{"compound": "α-WO3", "space_group": "#129", "method": "DFT (PBE)", "elastic constant C33 [GPa]": 149.6, "elastic constant C44 [GPa]": 57.03}
{"compound": "PbSiO3", "space_group": "#221", "method": "SevenNet-l3i5 (machine-learned potential)", "enthalpy of formation [eV per atom]": -1.75, "measured": "PbSiO3 (phase not stated): formation enthalpy = -1145.7 kJ/mol (298 K)"}
{"compound": "NaVO2S", "space_group": "#123", "system": "on the lattice of NaTaO2S", "method": "DFT (r2SCAN)", "magnetization M [μB per atom]": 0.00}
{"compound": "SiSn", "space_group": "P-3m1", "method": "DFT (PBE)", "cell volume per atom [Å³/atom]": 27.5}